DFT results

Au2Ag (Cmcm), (100) surface, 10.2 Å film by r2SCAN+D3(BJ) -> N(E) within ~0.2 eV of E_F 0.265 states/eV per atom
Mn₂FeGeN (I4/mcm) by DFT-LDA -> N(E) within ~0.4 eV of E_F 1.064 states/eV per atom